Computed values

Within r2SCAN+rVV10, KLuO$_2$ (#194) is found to have a net spin moment of 0.00 μB/atom.
Within r2SCAN+rVV10, NaFeS$_2$ (#115) is found to have a net spin moment of 0.00 μB/atom.
LaAlN$_2$ (#19) was studied in r²SCAN, where its net spin moment equals 0.00 μB/atom.
pyrochlore Dy$_2$Hf$_2$O$_7$ was studied in r2SCAN+rVV10 (remark: 4f moments left out), where its net spin moment equals 0.00 μB/atom.
Within r2SCAN+rVV10, Ba$_2$InSbSe$_5$ (#36) is found to have a net spin moment of 0.00 μB/atom.
Zr$_2$Be$_2$I (#194) was studied in r²SCAN, where its net spin moment equals 0.00 μB/atom.
Within r²SCAN, MnFe$_3$Si$_4$ (#229) is found to have a net spin moment of 0.00 μB/atom.
Within r2SCAN+rVV10, Si$_2$O$_3$Se (#5) is found to have a net spin moment of 0.00 μB/atom.
GeSb2Se4 (R3m) was studied in r2SCAN+rVV10, where its net spin moment equals 0.00 μB/atom.
Within r2SCAN+rVV10, CsRbIn$_2$Sb$_2$Te$_2$ (#2) is found to have a net spin moment of 0.00 μB/atom.
Bi$_3$O$_3$(AsO$_4$) (#160) was studied in r²SCAN, where its net spin moment equals 0.00 μB/atom.
Within r2SCAN+rVV10, GeSi$_4$ (#92) is found to have a net spin moment of 0.00 μB/atom.
Within r2SCAN+rVV10, Ba2CuSi (R3m) is found to have a net spin moment of 0.00 μB/atom.
Within HSE, TiSi2O6 (Pbcn) is found to have a net spin moment of 0.00 μB/atom.
Within r2SCAN+rVV10, Pt$_4$Br$_5$F$_{11}$ (#1) is found to have a net spin moment of 0.00 μB/atom.
Within r²SCAN, Li$_2$Zr$_9$C$_6$O$_6$ (#12) is found to have a net spin moment of 0.00 μB/atom.
Rb6OSeF2 (R-3) was studied in r²SCAN, where its net spin moment equals 0.00 μB/atom.
Within r2SCAN+U, CuNi$_9$O$_{10}$ (#2) (remark: the magnetic order is undecided) is found to have a net spin moment of 0.05 μB/atom.
Within r2SCAN+U, FeMo(BO$_3$)$_2$ (#148) is found to have a net spin moment of 0.20 μB/atom.
Within r²SCAN, CaMg$_3$Te$_4$ (#166) is found to have a net spin moment of 0.00 μB/atom.
Ni$_5$AlSi (#123) was studied in r²SCAN (remark: the magnetic order is undecided), where its net spin moment equals 0.04 μB/atom.
Co$_6$Ir$_4$Zn$_2$Ga$_7$Al (#12) was studied in GGA-PBEsol, where its net spin moment equals 0.00 μB/atom.
Ca2Sn2SeS3 (I4/mmm) was studied in r2SCAN+rVV10, where its net spin moment equals 0.00 μB/atom.
Sr4Ag6HgCd(AsO4)6 (P-1) was studied in r2SCANh, where its net spin moment equals 0.00 μB/atom.